Simulation summary

When the gas-phase reaction Si3H8 + NH3 → SiH(SiH3)2(NH2) + H2 is calculated with transition-state theory on ωB97M-V//PBE0-D3(BJ) (remark: not checked against measurements; the barrier from the reactants' complex may be much higher), the lg(k′/s⁻¹) at 200 °C and 100 Pa coreactant partial pressure, pseudo-first-order is -14.9, the lg(k′/s⁻¹) at 300 °C and 100 Pa coreactant partial pressure, pseudo-first-order is -11.8 and the lg(k′/s⁻¹) at 400 °C and 100 Pa coreactant partial pressure, pseudo-first-order is -9.7. When Ba-doped SrHfO<sub>3</sub> perovskite (6 Ba replacing Sr per 8 f.u.) (single SQS cell clamped at its stress-free shape and volume, P2/m space group, pseudocubic setting with a ≤ b ≤ c, one domain, T = 0 K) is calculated with r²SCAN+rVV10 with PBEsol's Born charges and ε∞ (remark: this method missed its lab check; its symmetry isn't settled), the ⟨ε<sub>s</sub>⟩ is 37.1, the static κ along the a axis is 37.8, the b-axis static k value is 38.9 and the static relative permittivity along the c axis is 34.6.